DFT results

## Br3Cs6FH2 in C2/m, no. 12
r2SCAN+rVV10 results
volume: 37 Å³ per atom

## AlAuBi in P4/nmm, no. 129
r²SCAN results
volume: 22 Å³ per atom

## Ir2TiV in P4/mmm, no. 123
r²SCAN results
volume: 14 Å³ per atom

## MoSiV2 in Ama2, no. 40
r²SCAN results
volume: 13 Å³ per atom

## BiPd8Sr3 in R3m, no. 160
r²SCAN results
volume: 20 Å³ per atom

## Ta5VRh2 in P-4m2
r²SCAN results
volume: 16 Å³ per atom

## Sc4PtSnO in Cmcm
r²SCAN results
volume: 19 Å³ per atom

## ZrTa2N4 in Cmcm
r²SCAN results
volume: 11 Å³ per atom

## AgCa2Zn3 in Fmmm, no. 69
r²SCAN results
volume: 22 Å³ per atom

## GdIrK2O6 in Fm-3m, no. 225
r²SCAN results
volume: 14 Å³ per atom

## F5PuSr in C2/c, no. 15
r²SCAN results
volume: 15 Å³ per atom

## Fe5GaNi6 in Immm, no. 71
r²SCAN results
volume: 11 Å³ per atom

## Ca2Cu3In in Fmmm, no. 69
r²SCAN results
volume: 22 Å³ per atom

## Fr3AuCl2 in Immm
r2SCAN+rVV10 results
volume: 45 Å³ per atom

## Co2MnTe3 in P2_1/m, no. 11
r2SCAN+rVV10 results
volume: 23 Å³ per atom

## In3Ni5RhSn3 in Pmm2, no. 25
r²SCAN results
volume: 17 Å³ per atom

## Br2CaO in Cm, no. 8
r²SCAN results
volume: 24 Å³ per atom

## ScNbRu2 in Fm-3m
r²SCAN results
volume: 16 Å³ per atom

## La5Sn2Bi2 in Cmce
r2SCAN+rVV10 results
volume: 34 Å³ per atom

## B2BaO7Sb2 in R32, no. 155
r²SCAN results
volume: 14 Å³ per atom

## C2O6SrZn in R-3, no. 148
r²SCAN results
volume: 12 Å³ per atom

## Hf2InW in P4/mmm, no. 123
r²SCAN results
volume: 20 Å³ per atom

## AgBeBr4Tl in P2_1/m, no. 11
r2SCAN+rVV10 results
volume: 27 Å³ per atom

## AlSe2Te3Y6 in C2/m, no. 12
r2SCAN+rVV10 results
volume: 27 Å³ per atom